DFT results

[optB88-vdW//rev-vdW-DF2] surface reaction RuO₄_ads → RuO₃_ads + O_ads on Ru(0001) with 7.9 × 10¹⁴ cm⁻² of preadsorbed NH, 1.02 nm² cell (remark: the same calculation in rev-vdW-DF2 missed its lab check on clean surfaces' barriers; the layer rearranges into a higher form than its reference, and a lower one may exist; the top lies below the separated reactants or products): energy of the transition state relative to the gas-phase reactant = -3.51 eV
[harmonic transition-state theory on rev-vdW-DF2] the reaction AlH2Cl* → AlH2* + Cl* on Ir(111) (remark: this method missed its lab check on barriers; the barrier may be far too high, as the path may not begin at the reactant's lowest pose): log10 of the reaction probability per collision from the gas (300 °C) = 0.0
[DD-PBE0 on HSE06 geometries] monoclinic HfO₂ in #14, sulfur replacing oxygen, charge -1, spin 1/2, on the O site with 3 Hf at a mean 2.08 Å, about C1 symmetry, nucleus: Hf with 7 O at 2.05 to 2.24 Å, 3.49 Å from the atom with the most spin: net spin on the atom (in its Voronoi cell) = 0.014 electrons
[binary-encounter-Bethe (BEB) theory on Hartree-Fock orbitals with an ωB97M-V threshold] gaseous GaMe2(tBu), name: (tert-butyl)dimethylgallium (remark: not checked against measurements): total electron-impact ionization cross section at 70 eV = 19.8 Å², total electron-impact ionization cross section at 100 eV = 19.3 Å², total electron-impact ionization cross section at 200 eV = 15.4 Å², total electron-impact ionization cross section at 500 eV = 9.14 Å², total electron-impact ionization cross section at 1000 eV = 5.61 Å²
[rev-vdW-DF2] surface-bound SiBr₂N(CH₃)₂ on silicon-terminated TaSi₂(10-12): shortest bond from adsorbate N to surface Si = 1.94 Å, shortest bond from adsorbate Si to surface Ta = 2.61 Å, shortest bond from adsorbate Si to surface Si = 2.67 Å, C-N bond length within the adsorbate = 1.49 Å, N-Si bond length within the adsorbate = 1.95 Å, longest Si-Br bond length within the adsorbate = 2.29 Å
[r2SCAN + defect scattering theory] CuAl in #12, titanium replacing aluminum, the 4i Al site whose nearest neighbor is Cu at 2.50 Å, cell with β = 125° (remark: not checked against measurements): residual resistivity in the dilute limit (averaged over directions) = 18.2 μΩ cm per at.%, residual resistivity in the dilute limit (along a) = 17.9 μΩ cm per at.%, residual resistivity in the dilute limit (along b) = 16.7 μΩ cm per at.%, residual resistivity in the dilute limit (along c) = 16.7 μΩ cm per at.%
[rev-vdW-DF2] TiF₄ adsorbed on a bare TiN(100) slab, coverage 0.86 per nm², intact (remark: the same calculation in r2SCAN+rVV10 missed its lab check): adsorption energy (negative if bound) = -3.03 eV
[r²SCAN] IrAl in #221, Mn substituting for Ir at the (110) antiphase boundary, with a shift of 1/2[1-11], after sliding sideways from the ideal structure (remark: not checked against measurements; the reference site may not be converged; a structure wasn't relaxed in its final electronic state; the guest's magnetic state differs between sites): segregation energy (on the site nearest the fault plane, negative if bound) = -0.139 eV